DFT results

Crystal, Space group, System, Theory, Result
CrN (chromium mononitride), I4/m, "(110) facet, d_slab = 15.9 Å", GGA-PBEsol, workfunction 4.84 eV
N2Zr3, C2/m, -, GGA-PBEsol, DOS within ~0.4 eV of E_F 0.444 states/eV per atom
Na2NbS4V, P-6m2, "neutral S-site vacancy (v_S) (6-fold site), 32-atom host supercell", PBEsol+DMFT, largest persistent d-electron local moment in the paramagnet 0.248 μ_B; maximum equal-time d-shell moment 1.889 μ_B
Zr2Mo3Si4, P21/c, "(010) surface, 10.1 Å film", r²SCAN, avg. NN distance r_NN 2.529 Å; height difference between the highest and lowest nuclei in the film 8.726 Å; shortest interatomic distance 2.373 Å